Formula; Space group; Theory; Result
Cs4TeS5; Cm; r2SCAN+rVV10; "change of the mean refractive index with pressure 74.75 10⁻³ per GPa; largest stress-optic coefficient 49.3 per TPa; largest acousto-optic figure of merit for longitudinal sound 149.5 10⁻¹⁵ s³/kg; largest Brillouin figure n⁷p²/ρv 2104.4 10⁻⁹ m² s/kg"
Sc2Os; I4/mmm; DFT-r2SCAN; volume 20 Å³/atom
cubic K₂LiAlCl₆; Fm3̄m, No. 225; r2SCAN+rVV10; formation energy -2.1 eV/atom
rhombohedral LiSrN; R3m, No. 160; DFT-HSE06; calculated least direct gap 2.49 eV